Computed values

Calculations on Pb₅SSe₂Te₂ (Imm2) with PBEsol (remark: without LO-TO splitting) yield a highest Γ-point phonon frequency of 180 1/cm.
Calculations on the (010) face of CdMg₂Te₃ (Cc) (13.7 Å slab) with TASK yield an ionisation energy of 6.11 eV.